Simulation summary

formula	symmetry	theory	remark	formation energy per atom [eV atom⁻¹]
Na6CO	P-6m2	r²SCAN	doubtful: it includes the strain energy of another functional's geometry	0.10
TaEr	P-6m2	PET-OMat-S (machine-learned potential)	-	0.44
zinc thiogallate (ZnGa2S4)	P1	PET-MAD-S 1.6 (machine-learned potential)	-	-0.91
ordered Sc0.5Al0.5N	C2/m	PET-OMat-S+D3(BJ) (machine-learned potential)	-	-1.69